Au₂La₄N (space group #139) / DFT (r2SCAN) / shear modulus of elasticity 22.0 GPa / Young's modulus 59.9 GPa / Poisson ratio 0.36 / crystallographic density D_x 8.30 g/cm^3 / bulk modulus −V(∂P/∂V) 69.8 GPa / universal anisotropy index A^U 0.51
HgMgS₂ (space group #8) / DFT (r2SCAN) / shear modulus of elasticity 17.1 GPa / Young's modulus 46.7 GPa / Poisson ratio 0.37 / crystallographic density D_x 4.94 g/cm^3 / bulk modulus −V(∂P/∂V) 58.5 GPa / universal anisotropy index A^U 0.19